DFT results

Crystal, Case, Functional, Remark, Standard-state Gibbs free energy change (25 °C) [kJ mol⁻¹]
"aqueous conversion of [Ga(HO2)3(H2O)2] (trigonal bipyramidal, singlet, ligand bound by 3 O, protonated at O ×3) to [Ga(HO2)2(H2O2)(OH)(H2O)] (trigonal bipyramidal, singlet, ligand bound by 2 O and 1 OH, protonated at O ×3 and coordinated O)", "balanced by liquid water; ligand, in any protonation state: peroxide", LC-ωPBE-D3(BJ)/SMD//B3LYP-D4 with no outer waters, not checked against measurements, 3.2
"aqueous conversion of [RuF4(OH)2]²⁻ (octahedral, triplet) to [RuF4(OH)2]²⁻ (octahedral, singlet)", -, PBE0-D3(BJ)/SMD//B3LYP-D4 with no outer waters, not checked against measurements, 83.4
"aqueous conversion of [Fe(NH3)6]³⁺ (octahedral, doublet) to [Fe(NH3)6]³⁺ (octahedral, sextet)", -, ωB97M-V/SMD//B3LYP-D4 with no outer waters, not checked against measurements, 5.1
"aqueous conversion of [Cu(C2H3O2)(H2O)] (linear, singlet, ligand bound by 1 carboxyl O) to [Cu(C2H3O2)(H2O)2] (T-shaped, singlet, ligand bound by 1 carboxyl O)", "balanced by liquid water; ligand, in any protonation state: acetate", PBE0-D3(BJ)/SMD//B3LYP-D4 with no outer waters, not checked against measurements, 4.5
"the aqueous conversion of [Zn(C7H6N2)(H2O)5]²⁺ (octahedral, singlet, ligand bound by 1 ring N, protonated at ring N) to [Zn(C7H6N2)(H2O)3]²⁺ (tetrahedral, singlet, ligand bound by 1 ring N, protonated at ring N)", "balanced by liquid water; ligand, in any protonation state: benzimidazole", ωB97M-V/SMD//B3LYP-D4 with no outer waters, not checked against measurements, 17.9
"aqueous conversion of [WO3(OH)]⁻ (tetrahedral, singlet) to [WO2(OH)3(H2O)]⁻ (octahedral, singlet)", equation balanced using liquid H2O, PBE0-D3(BJ)/SMD//B3LYP-D4 with no outer waters, not checked against measurements, 40.4
"aqueous conversion of [Sb(C2H6O7P2)(OH)(H2O)] (seesaw, singlet, ligand bound by 2 phosphoryl O, protonated at alcohol O and phosphoryl O ×2) to [Sb(C2H5O7P2)(H2O)2] (square pyramidal, singlet, ligand bound by 1 alcohol O and 2 phosphoryl O, protonated at phosphoryl O ×2)", "balanced by liquid water; ligand, in any protonation state: 1-hydroxyethane-1,1-diphosphonate", r2SCAN-D4/SMD//B3LYP-D4 with no outer waters, not checked against measurements, 9.8
"the aqueous conversion of [CeF(H2O)7]³⁺ (square antiprismatic, singlet) to [CeF(H2O)8]³⁺ (tricapped trigonal prismatic, singlet)", balanced by liquid water, LC-ωPBE-D3(BJ)/SMD//B3LYP-D4 with no outer waters, not checked against measurements, 11.0
"the aqueous conversion of [InF3(OH)(H2O)2]⁻ (octahedral, singlet) to [InF3(OH)]⁻ (tetrahedral, singlet)", balanced by liquid water, ωB97M-V/SMD//B3LYP-D4 with no outer waters, not checked against measurements, 7.6
"aqueous conversion of [Ba(HPO4)(H2O)8] (capped square antiprismatic, singlet, ligand bound by 1 phosphoryl O, protonated at phosphoryl O) to [Ba(HPO4)(H2O)7] (dodecahedral, singlet, ligand bound by 1 phosphoryl O, protonated at phosphoryl O)", "balanced by liquid water; ligand, in any protonation state: phosphate", LC-ωPBE-D3(BJ)/SMD//B3LYP-D4 with no outer waters, not checked against measurements, -11.6
"aqueous conversion of [Ta(C2H3O2)(OH)5]⁻ (octahedral, singlet, ligand bound by 1 carboxyl O) to [Ta(C2H3O2)(OH)5]⁻ (pentagonal bipyramidal, singlet, ligand bound by 2 carboxyl O)", "ligand, in any protonation state: acetate", r2SCAN-D4/SMD//B3LYP-D4 with no outer waters, not checked against measurements, 4.6
"aqueous conversion of [CoF5(OH)]³⁻ (octahedral, quintet) to [CoF5(OH)]³⁻ (octahedral, singlet)", -, r2SCAN-D4/SMD//B3LYP-D4 with no outer waters, not checked against measurements; a species may have a lower form, 6.5
"aqueous conversion of [Ta(C5H7O2)(OH)4] (octahedral, singlet, ligand bound by 2 carbonyl O) to [Ta(C5H7O2)(OH)4(H2O)] (pentagonal bipyramidal, singlet, ligand bound by 2 carbonyl O)", "balanced by liquid water; ligand, in any protonation state: acetylacetonate", LC-ωPBE-D3(BJ)/SMD//B3LYP-D4 with no outer waters, not checked against measurements, 40.8
"aqueous conversion of [BiF2(H2O)5]⁺ (distorted pentagonal bipyramidal, singlet) to [BiF2(H2O)3]⁺ (square pyramidal, singlet)", equation balanced using liquid H2O, LC-ωPBE-D3(BJ)/SMD//B3LYP-D4 with no outer waters, not checked against measurements, -8.7
"aqueous conversion of [HfCl(OH)(H2O)6]²⁺ (dodecahedral, singlet) to [HfCl(OH)(H2O)5]²⁺ (pentagonal bipyramidal, singlet)", equation balanced using liquid H2O, ωB97M-V/SMD//B3LYP-D4 with no outer waters, not checked against measurements, -3.5
"the aqueous conversion of [Hg(C3H4N2)(OH)(H2O)]⁺ (T-shaped, singlet, ligand bound by 1 ring N, protonated at ring N) to [Hg(C3H4N2)(OH)]⁺ (linear, singlet, ligand bound by 1 ring N, protonated at ring N)", "balanced by liquid water; ligand, in any protonation state: imidazole", PBE0-D3(BJ)/SMD//B3LYP-D4 with no outer waters, not checked against measurements, -5.2
"the aqueous conversion of [Ge(C4H3O6)(OH)3]²⁻ (trigonal bipyramidal, singlet, ligand bound by 1 alcohol O and 1 carboxyl O, protonated at alcohol O) to [Ge(C4H3O6)(OH)3(H2O)]²⁻ (octahedral, singlet, ligand bound by 1 alcohol O and 1 carboxyl O, protonated at alcohol O)", "balanced by liquid water; ligand, in any protonation state: L-tartrate", ωB97M-V/SMD//B3LYP-D4 with no outer waters, not checked against measurements, 29.8
"aqueous conversion of [Sn(C2H3N3)(H2O)3]²⁺ (distorted seesaw, singlet, ligand bound by 1 ring N, protonated at ring N) to [Sn(C2H3N3)(H2O)2]²⁺ (trigonal pyramidal, singlet, ligand bound by 1 ring N, protonated at ring N)", "balanced by liquid water; ligand, in any protonation state: 1,2,4-triazole", r2SCAN-D4/SMD//B3LYP-D4 with no outer waters, not checked against measurements, 13.9
"aqueous conversion of [Ge(C6H5O7)(OH)2(H2O)]⁻ (octahedral, singlet, ligand bound by 1 alcohol O and 2 carboxyl O, protonated at carboxyl O) to [Ge(C6H5O7)(OH)2]⁻ (square pyramidal, singlet, ligand bound by 1 alcohol O and 2 carboxyl O, protonated at carboxyl O)", "balanced by liquid water; ligand, in any protonation state: citrate", ωB97M-V/SMD//B3LYP-D4 with no outer waters, not checked against measurements, 10.8
"aqueous conversion of [Al(C2H5O7P2)(H2O)4] (octahedral, singlet, ligand bound by 2 phosphoryl O, protonated at alcohol O and phosphoryl O) to [Al(C2H6O7P2)(OH)(H2O)4] (octahedral, singlet, ligand bound by 1 phosphoryl O, protonated at alcohol O and phosphoryl O ×2)", "balanced by liquid water; ligand, in any protonation state: 1-hydroxyethane-1,1-diphosphonate", LC-ωPBE-D3(BJ)/SMD//B3LYP-D4 with no outer waters, not checked against measurements, 23.5
"the aqueous conversion of [NbO(OH)4(H2O)]⁻ (distorted octahedral, singlet) to [NbO2(OH)2]⁻ (tetrahedral, singlet)", balanced by liquid water, LC-ωPBE-D3(BJ)/SMD//B3LYP-D4 with no outer waters, not checked against measurements, -1.4
"aqueous conversion of [In(C2H3O3)(H2O)4]²⁺ (octahedral, singlet, ligand bound by 1 alcohol OH and 1 carboxyl O, protonated at coordinated alcohol O) to [In(C2H3O3)(H2O)5]²⁺ (octahedral, singlet, ligand bound by 1 carboxyl O, protonated at alcohol O)", "balanced by liquid water; ligand, in any protonation state: glycolate", ωB97M-V/SMD//B3LYP-D4 with 12 explicit outer waters and a learned potential's vibrations, not checked against measurements; unsure by about 10 kJ/mol, 7.0
"aqueous conversion of [Ce(C2O4)(OH)(H2O)4] (distorted capped trigonal prismatic, doublet, ligand bound by 2 carboxyl O) to [Ce(C2O4)(OH)(H2O)3] (octahedral, doublet, ligand bound by 2 carboxyl O)", "balanced by liquid water; ligand, in any protonation state: oxalate", PBE0-D3(BJ)/SMD//B3LYP-D4 with no outer waters, not checked against measurements; a structure keeps a stray imaginary mode, 7.5
"the aqueous conversion of [Ti(C6H8N3O2)(OH)3] (distorted octahedral, singlet, ligand bound by 1 amine N, 1 carboxyl O and 1 ring N, protonated at ring N) to [Ti(C6H8N3O2)(OH)3(H2O)] (octahedral, singlet, ligand bound by 1 amine N and 1 carboxyl O, protonated at ring N)", "balanced by liquid water; ligand, in any protonation state: L-histidinate", PBE0-D3(BJ)/SMD//B3LYP-D4 with no outer waters, not checked against measurements, 21.8
"the aqueous conversion of [Fe(C4H4O6)(H2O)3] (octahedral, quintet, ligand bound by 1 alcohol OH and 2 carboxyl O, protonated at alcohol O and coordinated alcohol O) to [Fe(C4H4O6)(H2O)5] (octahedral, quintet, ligand bound by 1 carboxyl O, protonated at alcohol O ×2)", "balanced by liquid water; ligand, in any protonation state: L-tartrate", r2SCAN-D4/SMD//B3LYP-D4 with no outer waters, not checked against measurements, 0.8
"aqueous conversion of [TaO(C3H7NO2)(OH)3(H2O)] (distorted octahedral, singlet, ligand bound by 1 carboxyl O, protonated at amine N) to [TaO(C3H6NO2)(OH)2(H2O)] (octahedral, singlet, ligand bound by 1 amine N and 1 carboxyl O)", "balanced by liquid water; ligand, in any protonation state: L-alaninate", r2SCAN-D4/SMD//B3LYP-D4 with no outer waters, not checked against measurements, -5.6
"aqueous conversion of [Mn(C2H6O7P2)(H2O)4] (octahedral, sextet, ligand bound by 2 phosphoryl O, protonated at alcohol O and phosphoryl O ×2) to [Mn(C2H6O7P2)(H2O)3] (trigonal bipyramidal, sextet, ligand bound by 2 phosphoryl O, protonated at alcohol O and phosphoryl O ×2)", "balanced by liquid water; ligand, in any protonation state: 1-hydroxyethane-1,1-diphosphonate", ωB97M-V/SMD//B3LYP-D4 with no outer waters, not checked against measurements, 12.5
"aqueous conversion of [Ce(C3H3O4)(H2O)7]²⁺ (capped square antiprismatic, doublet, ligand bound by 2 carboxyl O, protonated at carboxyl O) to [Ce(C3H3O4)(H2O)8]²⁺ (tricapped trigonal prismatic, doublet, ligand bound by 1 carboxyl O, protonated at carboxyl O)", "balanced by liquid water; ligand, in any protonation state: malonate", PBE0-D3(BJ)/SMD//B3LYP-D4 with no outer waters, not checked against measurements, 3.9
"the aqueous conversion of [TiO(CH4N2O)(OH)2(H2O)2] (octahedral, singlet, ligand bound by 1 carbonyl O) to [Ti(CH4N2O)(OH)4] (trigonal bipyramidal, singlet, ligand bound by 1 carbonyl O)", "balanced by liquid water; ligand, in any protonation state: urea", ωB97M-V/SMD//B3LYP-D4 with 12 explicit outer waters and a learned potential's vibrations, not checked against measurements; unsure by about 10 kJ/mol, 3.0
"the aqueous conversion of [Cu(C2HO4)(H2O)5]⁺ (octahedral, doublet, ligand bound by 1 carboxyl O, protonated at carboxyl O) to [Cu(C2HO4)(H2O)3]⁺ (square pyramidal, doublet, ligand bound by 2 carboxyl O, protonated at carboxyl O)", "balanced by liquid water; ligand, in any protonation state: oxalate", r2SCAN-D4/SMD//B3LYP-D4 with no outer waters, not checked against measurements, 1.3
"aqueous conversion of [Ni(C5H7O2)(OH)(H2O)3] (octahedral, triplet, ligand bound by 2 carbonyl O) to [Ni(C5H7O2)(OH)(H2O)2] (square pyramidal, triplet, ligand bound by 2 carbonyl O)", "balanced by liquid water; ligand, in any protonation state: acetylacetonate", PBE0-D3(BJ)/SMD//B3LYP-D4 with no outer waters, not checked against measurements, 2.0
"aqueous conversion of [In(C8H5O4)(OH)(H2O)4]⁺ (octahedral, singlet, ligand bound by 1 carboxyl O, protonated at carboxyl O) to [In(C8H4O4)(H2O)5]⁺ (capped trigonal prismatic, singlet, ligand bound by 2 carboxyl O)", "balanced by liquid water; ligand, in any protonation state: phthalate", ωB97M-V/SMD//B3LYP-D4 with 12 explicit outer waters and a learned potential's vibrations, not checked against measurements; unsure by about 10 kJ/mol, 37.0